DFT (r2SCAN) predicts that Nb14MoPt (space group P4/mmm) has an elastic shear modulus of 58.8 GPa, a Young's modulus E of 160 GPa, a Poisson coefficient of 0.36, a theoretical density of 9.41 g/cc, a bulk modulus of elasticity of 191 GPa and a universal elastic anisotropy (AU) of 0.37.

r2SCAN+U+rVV10 predicts that Cs3RbCo2Br8 (space group P-3m1) has a volume of 39 Å³/atom.

DFT (r2SCAN) gives Zr4CON2 (space group P2/m) a ⟨q_Bader⟩(Zr) of 1.93 e, a ⟨q_Bader⟩(C) of -2.23 e, a ⟨q_Bader⟩(O) of -1.52 e and a ⟨q_Bader⟩(N) of -1.98 e.

r2SCAN + spin-orbit coupling predicts that Fr2Te5 (space group C2/m) has a magnitude of the valence-band spin splitting of 0.00 meV, a valence-band linear Rashba/Dresselhaus spin-splitting coefficient of 0.00 eV Å, a SOC-induced conduction-band spin splitting of 0.00 meV and a CB spin-splitting coefficient α of 0.00 eV Å.